Calculated properties

non-crystalline In$_2$O$_3$, O atom (bonded to 4 In; 3.01 Å from the defect) (the lower in coupling of 2 such) at an O vacancy holding one H (charge +1; as H on metal; the missing O was bonded to 4 In; nearest metals In at 2.3 Å, In at 2.4 Å, In at 2.5 Å, In at 2.5 Å and In at 3.0 Å) / HSE06 on r2SCAN geometries (remark: such values missed their lab check; a learned potential made the glass; the sign means little, as η is near 1) / oxygen-17 quadrupolar coupling C_Q -0.67 MHz
4H-carborundum (P6$_3$mc, no. 186), Ti$_{\mathrm{Si}}$-Cl$_{\mathrm{C}}$ pair, 4H polytype, charge +1, spin 1, on the quasi-cubic site of C and the quasi-cubic site of Si, about Cs symmetry, nucleus: Si with 4 C at 1.89 to 1.90 Å and 1 Si at 2.62 Å, 5.75 Å from the atom with the most spin, mean of 2 alike / HSE06 hybrid DFT (remark: the ground state is unsure; the isotropic part lacks core polarization) / ²⁹Si A-tensor principal component of least magnitude -7.62 MHz / intermediate-magnitude principal value of the ²⁹Si hyperfine tensor -7.85 MHz / ²⁹Si principal hyperfine coupling constant of largest magnitude -10.3 MHz
otherwise adsorbate-free InAs(110) surface, reaction Cl* + H* → HCl(g) (recombinative desorption) at two bonded surface atoms (In-Cl and As-H), 1.57 nm² surface cell / r2SCAN+rVV10 / R(Cl-H) in the transition-state geometry, new bond 1.67 Å / d(As–H) at the TS (bond cleaved) 1.74 Å / d(In–Cl) at the TS (bond cleaved) 2.63 Å / lower bound on the size of the imaginary frequency along the reaction coordinate at the TS 655 cm^-1
rutile (titanium(IV) oxide), Re$_{\mathrm{Ti}}$, μ$_{tot}$(q = +2) = 1 μB, μ$_{tot}$(q = +1) = 2 μB, q = +1 in a metastable atomic configuration / r2SCAN meta-GGA (remark: depends on the cell's size; the host also self-traps holes; such energies were too low in their lab check) / vertical photoluminescence energy for hole capture at charge +1 0.95 eV
hydroxylated α-cristobalite SiO$_2$(101) (single silanols, 4.9 OH/nm²), reaction O-ZnCl* + H2O → O-Zn(OH)* + HCl (co-reactant's ligand exchange; following O-H* + ZnCl2 → O-ZnCl* + HCl; the grafted Zn is bonded to one O and one OH of the surface), 1.63 nm² supercell / transition-state theory on HSE06-D3(BJ)//r2SCAN+rVV10 with a CCSD(T) cluster correction (remark: r2SCAN+rVV10 missed its lab check on barriers; the products lie above the transition state) / log10 of the number of barrier crossings per second per free site from the gas at 1 Torr and 300 °C -3.3 / log10 of the number of barrier crossings per second per free site from the gas at 1 Torr and 400 °C -2.5 / log10 of the rate constant (s⁻¹) for reaction from the adsorbed state at 100 °C -8.9 / log10 of the rate constant (s⁻¹) for reaction from the adsorbed state at 200 °C -4.5 / log10 of the rate constant (s⁻¹) for reaction from the adsorbed state at 300 °C -1.6 / log10 of the rate constant (s⁻¹) for reaction from the adsorbed state at 400 °C 0.4
non-crystalline In–Ga–Zn oxide with [In]:[Ga]:[Zn] = 10:1:1, O atom (bonded to 3 In and 1 Zn at 2.03 to 2.28 Å), quenched, defect-free, sample ID 5 / HSE06 on r2SCAN geometries (remark: such values missed their lab check; a learned potential made the glass) / oxygen-17 quadrupolar coupling C_Q -3.19 MHz
NbAl3 (I4/mmm), D022 structure, in tension along [001], other stresses relaxed / r2SCAN meta-GGA / d(Al–Al) (most elongated Al–Al bond, tensile strain ε = 0%) 2.875 Å / d(Al–Al) (most elongated Al–Al bond, tensile strain ε = 1%) 2.889 Å / d(Al–Al) (most elongated Al–Al bond, tensile strain ε = 2.5%) 2.911 Å / d(Al–Al) (most elongated Al–Al bond, tensile strain ε = 5%) 2.949 Å / d(Al–Al) (most elongated Al–Al bond, tensile strain ε = 7.5%) 2.987 Å / d(Al–Al) (most elongated Al–Al bond, tensile strain ε = 10%) 3.027 Å
extra Ni atom in organosilicate glass (SiCOH) whose bridges are one-quarter CH$_2$, q = +1, E$_F$ = E$_g$/2 above the VBM, average of the lowest-energy sites of all cells / DD-PBE0 on r2SCAN geometries (remark: not checked against measurements; the glass is a bond-switching model) / solution energy relative to a free Ni atom -1.42 eV
SnO (tin(II) oxide) (P4/nmm, no. 129), litharge structure, in tension along [001], other stresses relaxed / r2SCAN+rVV10 / elastic modulus E in the small-strain limit 28.2 GPa
metal–ferroelectric–metal stack (P4mm PbZr$_{0.5}$Ti$_{0.5}$O$_3$ (001) film, TiN (001) electrodes, short-circuited), 17 cation planes thick, ending in (Zr,Ti)O2, ordered alloy, rock-salt TiN strained to fit the film, abrupt single-domain model / TASK on r2SCAN+rVV10 geometries (remark: the same calculation in HSE06 missed its lab check; the electrode is strained by up to 5.5%; carriers spilled into the film in r2SCAN+rVV10, so barriers and fields reflect a pinned band edge, not the interface) / electron barrier height for polarization directed away from the interface 0.34 eV / electron barrier Φ$_e$ at the interface with positive bound polarization charge -0.34 eV / p-type SBH (polarization away from the interface) 3.07 eV / Schottky barrier for holes Φ$_{Bp}$ (P toward the contact) 3.75 eV
elementary step Rh(1,3-cyclohexadiene)* + O* → Rh* + cyclo[CH(O)CHCH$_2$CH$_2$CHCH]* over Rh(100), chd: 1,3-cyclohexadiene / harmonic transition-state theory on optB88-vdW//rev-vdW-DF2 (remark: the same calculation in rev-vdW-DF2 missed its lab check on barriers; the saddle is only one stage's, and another may be higher; a lower path, on which other bonds change too, may exist; the barrier may be too low, as DFT didn't follow the whole path; the barrier may be far too high, as the path may not begin at the reactant's lowest pose; DFT didn't follow the whole path) / log10 of the forward rate coefficient in s⁻¹ per surface site at 200 °C, for unit coverages of the reactants -4.7 / log10 of the forward rate coefficient in s⁻¹ per surface site at 300 °C, for unit coverages of the reactants -1.7 / log10 of the forward rate coefficient in s⁻¹ per surface site at 400 °C, for unit coverages of the reactants 0.3 / log10 of the backward rate constant in site⁻¹ s⁻¹ at 300 °C and unit coverages 4.1
amorphous indium zinc oxide with an atomic In:Zn ratio of 5:1, O atom (bonded to 3 In and 1 Zn; 3.22 Å from the defect) at an O vacancy holding one H (charge -1; as H on metal; the missing O was bonded to 4 In; nearest metals In at 2.0 Å, In at 2.2 Å, In at 2.3 Å, In at 2.4 Å and Zn at 3.3 Å) / LAK on r2SCAN geometries (remark: such values missed their lab check; a learned potential made the glass; it may ionize in a larger cell; metals trap two of the electrons, and in HSE06 such forms are almost never as stable as charge +1) / oxygen-17 quadrupolar coupling C_Q 2.92 MHz
an O vacancy near the interface of SiO2 on the polar faces of GaN, 1.8 Å into the amorphous SiO2 from interface 2, the N face, (000-1), of GaN against SiO2, total charge +1, reaction: H in the O vacancy → the vacancy + H on a nearby anion / r2SCAN + transition-state theory with a kT/h prefactor (remark: one path at one site in one model; not checked against measurements) / log10 of the ZPE-corrected forward rate constant in s⁻¹ at 125 °C -3.7 / log10 of the ZPE-corrected forward rate constant in s⁻¹ at 400 °C 3.3 / log10(k$_{rev}$/s⁻¹) with zero-point energy correction at 125 °C 4.2 / log10(k$_{rev}$/s⁻¹) with zero-point energy correction at 400 °C 8.0
alpha-Al2O3 (R-3c), Ga on Al's site next to a vacancy of O, net spin 0 μB at charge +2 and 1 μB at charge +1, in a metastable form at charge +2 / r2SCAN meta-GGA (remark: one charge is never the lowest (negative U); such values missed their lab check) / relaxation energy in charge state +2, from the equilibrium geometry of charge state +1 1.52 eV / Huang–Rhys factor in charge state +2, starting from the geometry of charge state +1 35 / effective phonon frequency ħΩ for charge state +2 in the +2/+1 configuration coordinate diagram 36 meV / relaxation energy in charge state +1, from the equilibrium geometry of charge state +2 1.54 eV / Huang–Rhys factor in charge state +1, starting from the geometry of charge state +2 36 / effective phonon frequency ħΩ for charge state +1 in the +2/+1 configuration coordinate diagram 35 meV
ordered Hf$_{0.5}$Zr$_{0.5}$O$_2$ (Pc, no. 7), Ti$_{\mathrm{Hf}}$-Ga$_{\mathrm{Hf}}$ pair, chemically ordered alloy, most stable configuration at every charge state / DD-r2SCAN (remark: not checked against measurements) / Ω$_{rel}$ for q = -1 with E$_F$ at the valence-band maximum -2.6 Å³ / relaxation volume ΔV$_{rel}$ of the -1 charge state, Fermi energy at the conduction band edge -4.8 Å³ / gradient of formation energy against tensile biaxial strain, (001) plane, charge -1, p-type limit (E$_F$ at VBM) 29 meV/% / dE^f/dε under [100] uniaxial tension, charge state -1, E$_F$ = E$_V$ -17 meV/%
the reaction CH3NC(CH3)NCH2* → CH3NC(CH2)NCH2* + H* on Al/Cu-terminated η2-CuAl(001) (axes b < c < a) / harmonic transition-state theory on RPBE//rev-vdW-DF2 / log10 of the forward rate coefficient in s⁻¹ at 200 °C -4.2 / log10 of the forward rate coefficient in s⁻¹ at 300 °C -1.3 / log10 of the forward rate coefficient in s⁻¹ at 400 °C 0.8 / log10 of the backward rate constant in site⁻¹ s⁻¹ at 300 °C and unit coverages 7.8 / log10 of the fraction of gas-phase collisions with the surface that lead to reaction at 300 °C -0.3
CH$_3$CH$_2$OH* → CH$_3$CHOH* + H* on Ru(0001) already carrying 2.9 × 10¹⁴ PF$_3$/cm², surface cell area 1.02 nm² / RPBE//rev-vdW-DF2 (remark: not checked against measurements) / reaction energy relative to isolated adsorbed species, without coadsorbate interactions 0.17 eV
reaction Si$_3$H$_8$* → SiH$_3$SiHSiH$_3$* + H* on Si-terminated Mo$_3$Si(110) precovered with 3.7 PF$_3$ per nm², surface cell area 1.35 nm² / harmonic transition-state theory on optB88-vdW//rev-vdW-DF2 (remark: the same calculation in rev-vdW-DF2 missed its lab check on clean surfaces' barriers; the barrier may be too high, as the path starts above the reactants' lowest state; the layer rearranges into a higher form than its reference, and a lower one may exist) / log10 of the reactive sticking coefficient at 300 °C, neglecting site blocking by the layer -3.3
non-crystalline In–Ga–Zn oxide with [In]:[Ga]:[Zn] = 2:1:2, O atom (bonded to 3 In and 1 Zn; 2.99 Å from the defect) at interstitial H (charge -1; as a hydroxyl; nearest metals Zn at 2.4 Å, In at 2.5 Å, Zn at 2.7 Å, In at 2.9 Å and In at 3.0 Å) / LAK on r2SCAN geometries (remark: such values missed their lab check; a learned potential made the glass; it may ionize in a larger cell; metals trap two of the electrons, and in HSE06 such forms are almost never as stable as charge +1) / oxygen-17 quadrupolar coupling C_Q 1.61 MHz
Ge (germanium), P$_{\mathrm{Ge}}$-Bi$_{\mathrm{Ge}}$ pair, at the experimental lattice parameters, charge state 0 / r2SCAN meta-GGA (remark: such values missed their lab check; one k-point can split like atoms by about 0.3 eV) / Ge 2p binding-energy shift from the defect-free crystal in the initial-state approximation (average of 3 atoms 2.6 Å from the defect center) 0.15 eV / Ge 2p binding-energy shift from the defect-free crystal in the initial-state approximation (average of 3 atoms 3.9 Å from the defect center) -0.07 eV / Ge 2p binding-energy shift from the defect-free crystal in the initial-state approximation (average of 2 atoms 4.0 Å from the defect center) 0.09 eV / Ge 2p binding-energy shift from the defect-free crystal in the initial-state approximation (average of 3 atoms 4.3 Å from the defect center) -0.10 eV / Ge 2p binding-energy shift from the defect-free crystal in the initial-state approximation (average of 3 atoms 4.9 Å from the defect center) -0.01 eV / Ge 2p binding-energy shift from the defect-free crystal in the initial-state approximation (average of 3 atoms 6.4 Å from the defect center) -0.13 eV
2×1-reconstructed Si(001) with rebonded SB steps and no spectator adsorbates, reaction SiCl3* → SiCl2* + Cl* (decomposition of an adsorbed fragment; the group's Cl moves to a surface Si atom that is two bonds from its site, and its Si atom bonds to a surface Si atom that is bonded to its site) at two neighbouring rebonded atoms at a step's foot (Si-SiCl3 and Si-Cl), 4.73 nm² surface cell / RPBE//r2SCAN+rVV10 (remark: r2SCAN+rVV10 missed its lab check on barriers; a bare dimer is flat rather than buckled in some state; its electronic state is in doubt; the steps were kept buckled, though a level form with spins is lower in some methods) / activation energy 0.67 eV / backward reaction barrier 1.05 eV
formation of SiHI$_2$ and HF from SiH$_2$I$_2$ and a free F atom via gas-phase abstraction / PW6B95-D3(BJ) on a saddle from the learned potential OrbMol-v2 (remark: not checked against measurements; DFT didn't confirm this saddle) / TS electronic energy relative to isolated reactants (doublet surface) -1.5 kJ/mol
near-interfacial O_i defect in an a-Al$_2$O$_3$/a-SiO$_2$ stack, at a depth of 2.0 Å in amorphous Al$_2$O$_3$ from interface 1, bonded to 1 Al + 1 O for q = +1 and to 3 Al for q = -2 / TASK (remark: one site in one model; a metastable level in HSE06; the glass itself may hold the carrier; includes a wider rearrangement of the stack; not converged with the cell's size; its depth differs with its charge; the same calculation in HSE06 missed its lab check) / thermodynamic transition level ε(0/-1) relative to the valence band maximum of amorphous Al$_2$O$_3$ 0.43 eV / thermodynamic transition level ε(-1/-2) relative to the valence band maximum of amorphous Al$_2$O$_3$ 0.73 eV
GaN (gallium mononitride), Zn$_{\mathrm{Ga}}$-Be$_{\mathrm{Ga}}$ pair, total spin moment of 1 μB in the -1 charge state and 0 μB in the -2 charge state / DD-r2SCAN (remark: the pair isn't bound at some charges; such barriers missed their lab check, and real ones can be far lower) / classical electron trapping barrier from configuration-coordinate potential energy curves, defect charge -1 before capture 0.56 eV / E$_b$ (Marcus), electron capture, q = -1 1.04 eV / E$_b$ (Marcus), hole capture, q = -2 0.15 eV